DFT results

Within HSE12+SOC, HfIrCu (#63) (+1.6% (010) biaxial strain, out-of-plane dimension fixed) is found to have a density of states within about 0.2 eV of the Fermi energy of 0.373 states/eV per atom, a strain energy Es of 10.62 meV per atom and a mean in-plane normal stress in the tension-positive convention of 6.365 GPa.
Mg3Cu2Zn (#65) was studied in MS-PBEl, where its density of states within about 0.2 eV of the Fermi energy equals 0.283 states/eV per atom.
TaMo3N4 (#164) was studied in LDA (VWN), where its density of states within about 0.2 eV of the Fermi energy equals 0.372 states/eV per atom.
Within HISS+SOC, Au6Ag (P4/mmm) is found to have a density of states within about 0.2 eV of the Fermi energy of 0.201 states/eV per atom.
Ba2Cu (Amm2) was studied in DFT (r2SCAN), where its density of states within about 0.2 eV of the Fermi energy equals 0.856 states/eV per atom, its average electron speed at the Fermi level equals 3.433 10⁵ m/s, its direction-averaged Drude plasma frequency equals 2.857 eV and its product of resistivity and electron mean free path, averaged over directions equals 25.89 10⁻¹⁶ Ω m².
SrCuZnGa (#160) was studied in DFT (r2SCAN), where its density of states within about 0.2 eV of the Fermi energy equals 0.553 states/eV per atom, its average electron speed at the Fermi level equals 5.084 10⁵ m/s, its direction-averaged Drude plasma frequency equals 5.189 eV, its basal-plane Drude plasma energy ħω_p equals 5.919 eV, its product of resistivity and electron mean free path, averaged over directions equals 13.59 10⁻¹⁶ Ω m² and its resistivity–mean free path product in the basal plane equals 10.82 10⁻¹⁶ Ω m².
TaPdGe (#186) was studied in hybrid DFT (HSE06), where its density of states within about 0.2 eV of the Fermi energy equals 0.306 states/eV per atom.
Zr6PtSb2 (P-62m) (+3.6% biaxial strain in the (11-20) plane, other dimensions held) was studied in DFT (r2SCAN), where its density of states within about 0.2 eV of the Fermi energy equals 0.700 states/eV per atom, its strain energy Es equals 45.39 meV per atom and its mean in-plane normal stress in the tension-positive convention equals 8.476 GPa.
VNi2Si3 (P-4m2) was studied in vdW-DF3-opt2, where its density of states within about 0.2 eV of the Fermi energy equals 0.729 states/eV per atom.
Within DFT (r2SCAN), Cu3AsTe4 (#121) (ε_[100] = +2%, uniaxial) is found to have a density of states within about 0.2 eV of the Fermi energy of 0.329 states/eV per atom, a strain energy Es of 1.476 meV per atom and a uniaxial stress (+ tensile, − compressive) of 0.869 GPa.
Within optB86b-vdW, ScZrCu6 (#123) is found to have a density of states within about 0.2 eV of the Fermi energy of 0.901 states/eV per atom.
Within rMS-RPBEl, YNbP2 (R-3m) is found to have a density of states within about 0.2 eV of the Fermi energy of 0.369 states/eV per atom and an average electron speed at the Fermi level of 4.468 10⁵ m/s.